Task: estimate the r2SCAN meta-GGA result for SrMg4Sn3 (P4/mmm).
Answer: reflectivity for light of wavelength 450 nm 59 %, reflectivity for light of wavelength 550 nm 55 %, reflectivity for light of wavelength 633 nm 50 % and reflectivity for light of wavelength 650 nm 49 %

Q: What does r2SCAN meta-GGA give for Ti4Ru5Al (P4/mmm)?
A: The reflectivity for light of wavelength 450 nm is 61 %, the reflectivity for light of wavelength 550 nm is 58 %, the reflectivity for light of wavelength 633 nm is 56 % and the reflectivity for light of wavelength 650 nm is 56 %.

Task: estimate the r2SCAN+rVV10 result for MgTi3S6 (P-3m1).
Answer: reflectivity for light of wavelength 450 nm 29 %, reflectivity for light of wavelength 550 nm 29 %, reflectivity for light of wavelength 633 nm 30 % and reflectivity for light of wavelength 650 nm 29 %

Task: estimate the r2SCAN+rVV10 result for PdAu2Te6 (P-31m).
Answer: reflectivity for light of wavelength 450 nm 77 %, reflectivity for light of wavelength 550 nm 83 %, reflectivity for light of wavelength 633 nm 84 % and reflectivity for light of wavelength 650 nm 84 %

Q: What does r2SCAN meta-GGA give for Hf4CO (P21/c)?
A: The reflectivity for light of wavelength 450 nm is 40 %, the reflectivity for light of wavelength 550 nm is 42 %, the reflectivity for light of wavelength 633 nm is 47 % and the reflectivity for light of wavelength 650 nm is 48 %.

Q: What does r2SCAN meta-GGA give for ScMg4 (I4/m)?
A: The reflectivity for light of wavelength 450 nm is 69 %, the reflectivity for light of wavelength 550 nm is 61 %, the reflectivity for light of wavelength 633 nm is 61 % and the reflectivity for light of wavelength 650 nm is 61 %.

Task: estimate the r2SCAN meta-GGA result for ScNb2Pd9 (I4/mmm).
Answer: reflectivity for light of wavelength 450 nm 59 %, reflectivity for light of wavelength 550 nm 57 %, reflectivity for light of wavelength 633 nm 54 % and reflectivity for light of wavelength 650 nm 53 %

Task: estimate the r2SCAN meta-GGA result for La4Ni3Rh (Pmm2).
Answer: reflectivity for light of wavelength 450 nm 54 %, reflectivity for light of wavelength 550 nm 58 %, reflectivity for light of wavelength 633 nm 58 % and reflectivity for light of wavelength 650 nm 57 %

Q: What does r2SCAN meta-GGA give for ZrNb5 (Cmmm)?
A: The reflectivity for light of wavelength 450 nm is 53 %, the reflectivity for light of wavelength 550 nm is 52 %, the reflectivity for light of wavelength 633 nm is 59 % and the reflectivity for light of wavelength 650 nm is 61 %.

Task: estimate the r2SCAN meta-GGA result for HoCo2Ge2 (I4/mmm).
Answer: reflectivity for light of wavelength 450 nm 43 %, reflectivity for light of wavelength 550 nm 41 %, reflectivity for light of wavelength 633 nm 45 % and reflectivity for light of wavelength 650 nm 45 %

Task: estimate the r2SCAN meta-GGA result for Zr3PdPt2Al3 (P-62m).
Answer: reflectivity for light of wavelength 450 nm 52 %, reflectivity for light of wavelength 550 nm 57 %, reflectivity for light of wavelength 633 nm 59 % and reflectivity for light of wavelength 650 nm 58 %

Q: What does r2SCAN meta-GGA give for FeNiRh6 (P4/mmm)?
A: The reflectivity for light of wavelength 450 nm is 74 %, the reflectivity for light of wavelength 550 nm is 75 %, the reflectivity for light of wavelength 633 nm is 76 % and the reflectivity for light of wavelength 650 nm is 76 %.

Q: What does r2SCAN meta-GGA give for BaZn5 (P6/mmm)?
A: The reflectivity for light of wavelength 450 nm is 72 %, the reflectivity for light of wavelength 550 nm is 67 %, the reflectivity for light of wavelength 633 nm is 63 % and the reflectivity for light of wavelength 650 nm is 63 %.

Task: estimate the r2SCAN meta-GGA result for Y2Rh3ZnGa4 (P-4m2).
Answer: reflectivity for light of wavelength 450 nm 54 %, reflectivity for light of wavelength 550 nm 51 %, reflectivity for light of wavelength 633 nm 61 % and reflectivity for light of wavelength 650 nm 63 %

Q: What does r2SCAN meta-GGA give for Li8BaAg4 (I4/mmm)?
A: The reflectivity for light of wavelength 450 nm is 74 %, the reflectivity for light of wavelength 550 nm is 81 %, the reflectivity for light of wavelength 633 nm is 84 % and the reflectivity for light of wavelength 650 nm is 84 %.

Q: What does r2SCAN meta-GGA give for LaCo6Ge6 (P6/mmm)?
A: The reflectivity for light of wavelength 450 nm is 46 %, the reflectivity for light of wavelength 550 nm is 50 %, the reflectivity for light of wavelength 633 nm is 51 % and the reflectivity for light of wavelength 650 nm is 52 %.

Task: estimate the r2SCAN meta-GGA result for La3Ni6Zn5 (Immm).
Answer: reflectivity for light of wavelength 450 nm 54 %, reflectivity for light of wavelength 550 nm 59 %, reflectivity for light of wavelength 633 nm 58 % and reflectivity for light of wavelength 650 nm 58 %

Q: What does r2SCAN meta-GGA give for ScNi2P2 (I4/mmm)?
A: The reflectivity for light of wavelength 450 nm is 47 %, the reflectivity for light of wavelength 550 nm is 48 %, the reflectivity for light of wavelength 633 nm is 49 % and the reflectivity for light of wavelength 650 nm is 50 %.

Q: What does r2SCAN meta-GGA give for Ca2MgIr2Sn3 (Cm)?
A: The reflectivity for light of wavelength 450 nm is 42 %, the reflectivity for light of wavelength 550 nm is 44 %, the reflectivity for light of wavelength 633 nm is 45 % and the reflectivity for light of wavelength 650 nm is 46 %.

Task: estimate the r2SCAN meta-GGA result for Mo5Al (C2/m).
Answer: reflectivity for light of wavelength 450 nm 57 %, reflectivity for light of wavelength 550 nm 59 %, reflectivity for light of wavelength 633 nm 61 % and reflectivity for light of wavelength 650 nm 61 %

Task: estimate the r2SCAN+rVV10 result for Y4SnSbTe2 (P2/m).
Answer: reflectivity for light of wavelength 450 nm 34 %, reflectivity for light of wavelength 550 nm 36 %, reflectivity for light of wavelength 633 nm 36 % and reflectivity for light of wavelength 650 nm 36 %

Task: estimate the r2SCAN meta-GGA result for CaAl2Sn2 (P-3m1).
Answer: reflectivity for light of wavelength 450 nm 61 %, reflectivity for light of wavelength 550 nm 53 %, reflectivity for light of wavelength 633 nm 51 % and reflectivity for light of wavelength 650 nm 51 %

Q: What does r2SCAN+U give for CaNi7O12 (Im-3)?
A: The reflectivity for light of wavelength 450 nm is 36 %, the reflectivity for light of wavelength 550 nm is 27 %, the reflectivity for light of wavelength 633 nm is 36 % and the reflectivity for light of wavelength 650 nm is 37 %.

Task: estimate the r2SCAN meta-GGA result for Mg2MoGa3 (Cmcm).
Answer: reflectivity for light of wavelength 450 nm 47 %, reflectivity for light of wavelength 550 nm 48 %, reflectivity for light of wavelength 633 nm 46 % and reflectivity for light of wavelength 650 nm 47 %

Q: What does r2SCAN meta-GGA give for CuNiRhS4 (Imma)?
A: The reflectivity for light of wavelength 450 nm is 48 %, the reflectivity for light of wavelength 550 nm is 41 %, the reflectivity for light of wavelength 633 nm is 39 % and the reflectivity for light of wavelength 650 nm is 39 %.

Q: What does r2SCAN meta-GGA give for La6In5Sn (Cmmm)?
A: The reflectivity for light of wavelength 450 nm is 57 %, the reflectivity for light of wavelength 550 nm is 58 %, the reflectivity for light of wavelength 633 nm is 61 % and the reflectivity for light of wavelength 650 nm is 62 %.

Q: What does r2SCAN meta-GGA give for HfMo2Ga2 (P4/mbm)?
A: The reflectivity for light of wavelength 450 nm is 50 %, the reflectivity for light of wavelength 550 nm is 50 %, the reflectivity for light of wavelength 633 nm is 47 % and the reflectivity for light of wavelength 650 nm is 47 %.

Task: estimate the r2SCAN meta-GGA result for BaNi2In3 (Cmcm).
Answer: reflectivity for light of wavelength 450 nm 51 %, reflectivity for light of wavelength 550 nm 48 %, reflectivity for light of wavelength 633 nm 50 % and reflectivity for light of wavelength 650 nm 50 %

Task: estimate the r2SCAN+rVV10 result for Y6Rh2AuTe3 (C2/m).
Answer: reflectivity for light of wavelength 450 nm 36 %, reflectivity for light of wavelength 550 nm 33 %, reflectivity for light of wavelength 633 nm 28 % and reflectivity for light of wavelength 650 nm 29 %

Q: What does r2SCAN+rVV10 give for CsAgPb2Cl7 (I-4m2)?
A: The reflectivity for light of wavelength 450 nm is 11 %, the reflectivity for light of wavelength 550 nm is 10 %, the reflectivity for light of wavelength 633 nm is 9 % and the reflectivity for light of wavelength 650 nm is 9 %.

Task: estimate the r2SCAN meta-GGA result for Zn2Al7 (P-31m).
Answer: reflectivity for light of wavelength 450 nm 89 %, reflectivity for light of wavelength 550 nm 87 %, reflectivity for light of wavelength 633 nm 85 % and reflectivity for light of wavelength 650 nm 85 %

Q: What does r2SCAN meta-GGA give for Pt6AgSb (Fm-3m)?
A: The reflectivity for light of wavelength 450 nm is 58 %, the reflectivity for light of wavelength 550 nm is 61 %, the reflectivity for light of wavelength 633 nm is 59 % and the reflectivity for light of wavelength 650 nm is 60 %.